| compound | space group | theory | remark | result | observed |
|---|---|---|---|---|---|
| ErYO₂Se | #156 | HSE06 | 4f levels left out | calculated least direct gap 3.32 eV | - |
| Pr(OH)2Cl | P21/m | HSE06 | 4f levels left out | calculated least direct gap 6.45 eV | - |
| CaNiP₄O₁₂ | #15 | HSE06 | - | calculated least direct gap 6.11 eV | - |
| nickel hydroxide | #8 | HSE06 | - | calculated least direct gap 5.16 eV | Ni(OH)2 (P-3m1): optical gap = 3.7 eV (approximate, p-type, discharged electrode material, optical absorption) |
| Ag₃VTe₄ | #31 | HSE06 | - | calculated least direct gap 0.86 eV; calculated band gap with spin-orbit coupling 0.57 eV; calculated least direct gap with spin-orbit coupling 0.84 eV | - |
| HgUO₄ | #65 | HSE06 | - | calculated least direct gap 3.71 eV; calculated band gap with spin-orbit coupling 3.22 eV; calculated least direct gap with spin-orbit coupling 3.42 eV | - |
| TlAlBr₄ | #13 | r²SCAN+rVV10 | - | calculated least direct gap 4.41 eV; calculated band gap with spin-orbit coupling 4.04 eV | - |
| KCdAsF6 | P312 | HSE06 | - | calculated least direct gap 5.67 eV; calculated band gap with spin-orbit coupling 5.62 eV | - |